First-principles data

When a 4-layer stack of InSe in AbbA BccB AbbA BccB stacking (sites lettered from the bottom, anions in capitals, doped by two symmetric gates, carriers at 300 K, atoms held fixed) is calculated with DFT-LDA (remark: not checked against measurements), the p_3/p_tot (layers numbered from the bottom) at hole doping p_tot = 1×10¹³ cm⁻² is 0.34, the p_4/p_tot (layers numbered from the bottom) at hole doping p_tot = 1×10¹³ cm⁻² is 0.17, the p_1/p_tot (layers numbered from the bottom) at hole doping p_tot = 0.3×10¹³ cm⁻² is 0.16, the p_2/p_tot (layers numbered from the bottom) at hole doping p_tot = 0.3×10¹³ cm⁻² is 0.34, the p_3/p_tot (layers numbered from the bottom) at hole doping p_tot = 0.3×10¹³ cm⁻² is 0.35 and the p_4/p_tot (layers numbered from the bottom) at hole doping p_tot = 0.3×10¹³ cm⁻² is 0.16.
When a 4-layer stack of H-MoTe2 in AbA BcB CaC AbA stacking (bottom-up stacking notation, uppercase anions, clamped-ion calculation with symmetric dual-gate doping and 300 K carriers) is calculated with rev-vdW-DF2 with spin-orbit coupling (remark: not checked against measurements), the p_3/p_tot (layers numbered from the bottom) at hole doping p_tot = 1×10¹³ cm⁻² is 0.23, the p_4/p_tot (layers numbered from the bottom) at hole doping p_tot = 1×10¹³ cm⁻² is 0.60, the p_1/p_tot (layers numbered from the bottom) at hole doping p_tot = 0.3×10¹³ cm⁻² is 0.01, the p_2/p_tot (layers numbered from the bottom) at hole doping p_tot = 0.3×10¹³ cm⁻² is 0.05, the p_3/p_tot (layers numbered from the bottom) at hole doping p_tot = 0.3×10¹³ cm⁻² is 0.20 and the p_4/p_tot (layers numbered from the bottom) at hole doping p_tot = 0.3×10¹³ cm⁻² is 0.74.
We ran DFT-LDA on multilayer WS2 (N = 4 layers) in AbA/BcB/CaC/AbA registry (bottom-up stacking notation, uppercase anions, clamped-ion calculation with symmetric dual-gate doping and 300 K carriers) (remark: not checked against measurements) and found that its p_3/p_tot (layers numbered from the bottom) at hole doping p_tot = 1×10¹³ cm⁻² is 0.47, its p_4/p_tot (layers numbered from the bottom) at hole doping p_tot = 1×10¹³ cm⁻² is 0.21, its p_1/p_tot (layers numbered from the bottom) at hole doping p_tot = 0.3×10¹³ cm⁻² is 0.04, its p_2/p_tot (layers numbered from the bottom) at hole doping p_tot = 0.3×10¹³ cm⁻² is 0.26, its p_3/p_tot (layers numbered from the bottom) at hole doping p_tot = 0.3×10¹³ cm⁻² is 0.49 and its p_4/p_tot (layers numbered from the bottom) at hole doping p_tot = 0.3×10¹³ cm⁻² is 0.21.